Calculated properties

PBE+D3(BJ) gives a two-dimensional crystal of 1T-hafnium disulfide (#164) (thickness of 2 layers) a cleaving energy of 0.41 J/m2.
PBE+D3(BJ) gives a sheet of MoTe2 (P21/m) (2 layers) a cleaving energy of 0.61 J/m2.
r2SCAN+D3(BJ) gives a two-dimensional crystal of In5GaTe3Se3 (#8) (thickness of 2 layers) a cleaving energy of 0.25 J/m2.
rev-vdW-DF2 predicts that a two-dimensional crystal of SnGe3SSe3 (#160) (thickness of 2 layers) has a cleaving energy of 1.24 J/m2.
optB88-vdW predicts that a two-dimensional crystal of α-tin monoxide (#129) (thickness of 3 layers) has a cleaving energy of 0.39 J/m2.
rev-vdW-DF2 gives a two-dimensional crystal of tungstenite (tungsten disulfide) (#194) (thickness of 2 layers) a cleaving energy of 0.38 J/m2.
PET-MAD-S 1.6+D3(BJ) (machine-learned potential) gives a two-dimensional crystal of W2Se3S (#8) (1L nanosheet) a cleaving energy of 0.46 J/m2.
PET-OMat-S+D3(BJ) (machine-learned potential) gives a two-dimensional crystal of BiSbSe3 (#160) (thickness of 3 layers) a cleaving energy of 0.38 J/m2.
revPBE+D3(BJ) predicts that a sheet of ZnAl2S4 (R3m) (1 layer) has a cleaving energy of 1.11 J/m2.
PBE+D3(BJ) predicts that a two-dimensional crystal of Ga2TeSe (#186) (1L nanosheet) has a cleaving energy of 0.31 J/m2.
PBE+D3(BJ) gives a two-dimensional crystal of InPN2 (#156) (1L nanosheet) (remark: doubtful) a cleaving energy of 0.38 J/m2.
MACE-MPA-0+D3(BJ) (machine-learned potential) gives a two-dimensional crystal of PAsO4 (#62) (1L nanosheet) (remark: doubtful: it relaxed to a cell whose proportions differ from the given one's by over 8%) a cleaving energy of 0.72 J/m2.